DFT results

Crystal, Space group, Functional, Heat of formation [eV atom⁻¹], expt.
orthorhombic NiNbTe2 (nickel niobium telluride), "Pmna, no. 53", r²SCAN, -0.49, -
NdBiOSe2, P4/nmm, optB86b-vdW, -1.74, -
cubic TaReCoGe (tantalum rhenium cobalt germanide), "F-43m, no. 216", r²SCAN, -0.06, -
triclinic Pt2GeSiTe2, "P-1, no. 2", r2SCAN+rVV10, -0.53, -
orthorhombic KNa2BO3, "Pmmn, no. 59", r²SCAN, -2.15, -
tetragonal LiV2Ru4As (lithium vanadium ruthenium arsenide), "P4/mmm, no. 123", r²SCAN, -0.30, -
tetragonal LuSeF, "P4/nmm, no. 129", r²SCAN, -3.04, -
orthorhombic Fe4O3F5, "Cmcm, no. 63", r2SCAN+U, -2.19, -
SbP6Se3, P1, r2SCAN+D4, -0.04, -
KBa3Sn3Cl13, R3, r²SCAN, -2.04, -
monoclinic Ag2CdSe2 (silver cadmium selenide), "P21, no. 4", r2SCAN+rVV10, -0.33, -
monoclinic AgCO3, "C2/c, no. 15", rev-vdW-DF2, -0.90, -
tetragonal iron disilicide, -, r²SCAN, -0.21, formation enthalpy = -77.8 kJ/mol (tetragonal)
tetragonal TiV2BeGe (titanium vanadium beryllium germanide), "I4/mmm, no. 139", r²SCAN, -0.43, -
tetragonal CsAuClF2, "I4/mmm, no. 139", r²SCAN, -1.68, -
orthorhombic Ac-Ni-Sn compound AcNiSn2, "Cmcm, no. 63", r²SCAN, -0.66, -
triclinic Ta3WO6 (tantalum tungsten oxide), "P-1, no. 2", r²SCAN, -2.38, -
orthorhombic BeV2O6 (beryllium vanadium oxide), "Ama2, no. 40", r2SCAN+U, -2.40, -
rhombohedral silver antimony telluride, -, r2SCAN+rVV10, -0.10, "AgSbTe2 (Fm-3m): formation enthalpy = -44.5 kJ/mol (298 K, EMF)"
RbAgO, I4/mmm, PBEsol, -0.77, -
rhombohedral Sr2Pd3O8 (strontium palladium oxide), "R-3m, no. 166", PBE, -1.23, -
orthorhombic Hf2Zr3Sn2Sb2 (hafnium zirconium tin antimonide), "Cmcm, no. 63", r2SCAN+rVV10, -0.69, -
cubic cesium dititanate, "P-43m, no. 215", r²SCAN, -2.79, -
trigonal Li3LaSb2 (lithium lanthanum antimonide), "P-3m1, no. 164", PBE, -0.89, -
tetragonal Ru3Rh2Si5 (ruthenium rhodium silicide), "P4/mmm, no. 123", r²SCAN, -0.58, -
monoclinic BaBeTiO4 (barium beryllium titanium oxide), "Cm, no. 8", r²SCAN, -3.21, -
tetragonal Ce2CuAs4 (cerium copper arsenide), "I-4m2, no. 119", PBE, -0.90, -
tetragonal Tl2AlF4 (thallium aluminum fluoride), "I4/mmm, no. 139", r²SCAN, -2.67, -
cubic thallium fluoride, "P-43m, no. 215", r2SCAN+rVV10, -1.85, TlF (Pbcm): formation enthalpy = -324.7 kJ/mol (298 K)
monoclinic Rb2Tl8S5 (rubidium thallium sulfide), "C2/m, no. 12", r2SCAN+rVV10, -0.58, -
LiZnFeF6, P-421m, r2SCAN+U, -2.74, -
orthorhombic Ta3CoB6 (tantalum cobalt boride), "Pmmn, no. 59", PBE, -0.66, -